Simulation summary

Sr3CeTi4O12 in Pm by r²SCAN+U → states at the Fermi level 0.15 per eV per atom